With GGA-PBEsol, we obtain for BeCuGaSe3 in Cc (+0.5% biaxial strain in the (001) plane) an electron effective mass of 0.12 electron masses. With r²SCAN, we obtain for ordered BaSe0.8Te0.2 in I4/m, no. 87 (remark: doubtful) an electron effective mass of 0.42 electron masses. With GGA-PBEsol, we obtain for Cu2HgTiS4 in I-42m, no. 121 an electron effective mass of 0.64 electron masses. Calculations on Sr2AsBr in R-3m with HISS yield an electron effective mass of 0.28 electron masses. With SOGGA11, we obtain for LiSr2AgP2 in P-6m2, no. 187 an electron effective mass of 0.09 electron masses. Calculations on ordered In0.2Ga0.2Al0.6Sb in R3m, no. 160 (ε_biax = -1.5% in the (0001) plane) with GGA-PBEsol (remark: doubtful: the gap is so narrow that the bands may be inverted) yield an electron effective mass of 0.05 electron masses. Calculations on CuAlC4N4 in P-43m, no. 215 with HSE06 yield an electron effective mass of 2.53 electron masses. With AK13, we obtain for ZnGa3AsTe4 in P1, no. 1 an electron effective mass of 0.22 electron masses. Calculations on K2PtBr6 (potassium bromoplatinate) in P4/mnc, no. 128 (+2.25% (001) biaxial strain, out-of-plane dimension fixed) with GGA-PBEsol (remark: doubtful) yield an electron effective mass of 0.65 electron masses. Calculations on CdI2-type silicon(IV) sulfide in P-3m1, no. 164 (external pressure of 2 GPa) with r²SCAN yield an electron effective mass of 0.36 electron masses. With rev-vdW-DF2, we obtain for ordered GeS0.25Se0.5Te0.25 in Pm, no. 6 an electron effective mass of 0.27 electron masses. With rVV10, we obtain for C4H20B4I2N2O6 in P-1, no. 2 (external pressure of 3 GPa) (remark: doubtful) an electron effective mass of 8.78 electron masses.